compound & space group & case & functional & remark & result & experiment \\
\hline
monoclinic Sr2HfIrO6 & C2/m, No. 12 & at 10 GPa & WC & - & DOS within ~0.2 eV of E$_{F}$ 0.445 states/eV per atom; spin polarization near the Fermi level -41.50 %; largest on-site spin moment 0.383 μ_B & - \\
Ca3Re2O7 & I4/mmm & - & DFT-PBEsol & - & lowest ω$_{opt}$(Γ) (< 0 if imaginary) -151.9 cm^-1 & - \\
Ir4Ni2Pd3 & Immm & - & DFT-r2SCAN & - & cell volume per atom 13.7 Å³/atom & - \\
PdPtRu$_{6}$ & Fm$\bar{3}$m & - & WC & - & calculated E$_{gap}$ 0.00 eV & - \\
NiK$_{4}$O$_{4}$ & C2/m & spins alternating (010) planes & DFT-HSE06 & - & largest on-site spin moment 1.019 μ_B & - \\
Li$_{2}$GeF$_{6}$ & R3 & - & TASK & - & electron effective mass m* 1.44 m₀ & - \\
ZnGaInO$_{4}$ & R3m & -3% biaxial strain in the (11-20) plane & DSH & - & calculated lowest direct bandgap 4.266 eV & unstrained ZnGaInO4 (R-3m): band gap = 3.5 eV (single crystal) \\
Fe$_{2}$RuSr$_{3}$O$_{9}$ & P4/mmm & - & DFT-HSE06 & - & net magnetic moment μ 0.76 μ_B/atom & - \\
Ti$_{3}$Te$_{4}$ & P6$_{3}$/m & - & HSEsol & - & calculated E$_{gap}$ 0.00 eV & - \\
C$_{8}$H$_{12}$P$_{4}$ & P$\bar{1}$ & - & HSE06+D3 & - & crystallographic density D$_{x}$ 1.241 g/cm³; avg. NN distance r$_{NN}$ 1.255 angstrom; lattice constant a 5.703 angstrom; b lattice parameter 6.808 angstrom; cell length c 8.435 angstrom; mean radius of the first coordination shell around the phosphorus site 1.721 angstrom & - \\
Pb$_{7}$Se$_{6}$Te & R3m & - & SCAN+rVV10 & - & calculated E$_{gap}$ 0.70 eV & - \\
Sn$_{6}$AgCo & R$\bar{3}$ & - & SevenNet-0 (machine-learned potential) & without LO-TO splitting & highest Γ-point phonon frequency 202 cm^-1 & - \\
Sr$_{3}$Pb$_{3}$N$_{2}$Bi$_{2}$ & P$\bar{3}$m1 & - & DFT-PBEsol & - & cell volume per atom 26.9 Å³/atom & - \\
Cd5SeTe4 & I-4 & - & DFT (LDA) & - & hole effective mass m$_{h}$* harmonically averaged over directions 0.104 m₀ & - \\
AlB$_{2}$N$_{3}$ & C2/m & at 1.5 GPa & vdW-DF & - & calculated E$_{gap}$ 3.16 eV & - \\
AlInSrS$_{4}$ & P4/nbm & on the lattice of SrGaAlS4 & r2SCAN+D3(BJ)-ATM & - & electron effective mass m* 0.31 m₀ & - \\
Al$_{6}$Zn$_{6}$ScY$_{2}$ & Fmmm & -2.4% uniaxial strain along [001] & DFT-HSE06 & - & DOS within ~0.4 eV of E$_{F}$ 0.214 states/eV per atom; elastic strain energy 5.437 meV per atom; longitudinal stress in uniaxial tension (+) or compression (−) -4.115 GPa & - \\
Ag$_{4}$Pd$_{3}$Sr$_{2}$ & Fmmm & - & MACE-MPA-0 (machine-learned potential) & - & cell volume per atom 21.2 Å³/atom & - \\
Zr$_{3}$O & P6$_{3}$22 & +1% biaxial strain in the (0001) plane & TASK & - & DOS within ~0.2 eV of E$_{F}$ 0.542 states/eV per atom & - \\
PbGe3Te4 & Pm & - & revTPSS & doubtful: the cells may differ in a second way, such as a distortion that only some of them made, so their differences needn't come from the stated change & onset of the high-absorption region (α ≥ 10/μm) 1.025 eV; optical reflectivity at a wavelength of 589 nm 60.83 %; refractive index at 589 nm 4.985; k (589 nm) 3.885; refractive index at 193 nm 0.859; k (193 nm) 1.888 & - \\
Ir$_{4}$RuFe & P2/m & - & PBEsol+SOC & - & DOS within ~0.2 eV of E$_{F}$ 1.011 states/eV per atom; largest on-site spin moment 2.000 μ_B; largest orbital moment magnitude on any atom 0.067 μ_B & - \\
CdPb$_{4}$S$_{3}$Se$_{2}$ & R3m & +1.5% biaxial strain in the (11-20) plane, other dimensions held & DFT-HSE06 & - & avg. NN distance r$_{NN}$ 2.887 angstrom; shortest bond length from Cd to its first coordination sphere 2.782 angstrom; d$_{max}$ from Cd to its first coordination shell 3.213 angstrom & - \\
Ga$_{8}$Y$_{3}$Ca & R3m & - & DFT-r2SCAN & - & cell volume per atom 19.6 Å³/atom & - \\
Mo$_{2}$NbO$_{8}$ & P$\bar{3}$m1 & on the lattice of CrMo2O8 & TASK & - & DOS within ~0.4 eV of E$_{F}$ 0.266 states/eV per atom & - \\
GaIn$_{5}$As$_{3}$Sb$_{3}$ & Pmm2 & -0.75% biaxial strain in the (100) plane & DFT-PBEsol & - & cell volume per atom 30.1 Å³/atom & - \\
Ag$_{2}$AsOF$_{5}$ & Imm2 & -1% biaxial strain in the (001) plane & DD-RSH-CAM & - & calculated lowest direct bandgap 6.465 eV; optical transition energy (median) 16.44 eV & - \\
BiZn$_{2}$Pd$_{8}$ & C2/m & - & PET-OMat-S (machine-learned potential) & - & cell volume per atom 16.0 Å³/atom & - \\
PdMnSeS$_{3}$ & Cm & - & DFT-HSE06 & - & calculated E$_{gap}$ 0.00 eV & - \\
GaAl$_{5}$P$_{5}$As & Pmm2 & +6.75% shear strain between [001] and [010] & SCAN+rVV10 & - & electron effective mass m* 0.33 m₀ & - \\
Ni$_{5}$Rh$_{4}$ & I4/mmm & - & rMS-RPBEl & - & net magnetic moment μ 0.66 μ_B/atom & - \\
Ti2NbAl9 & C2/m & +3% biaxial strain in the (001) plane, other dimensions held & DFT (LDA) & - & DOS within ~0.4 eV of E$_{F}$ 0.377 states/eV per atom & - \\
YGe3 & Cmcm & at 2 GPa & DFT (LDA) & - & cell volume per atom 19.1 Å³/atom & - \\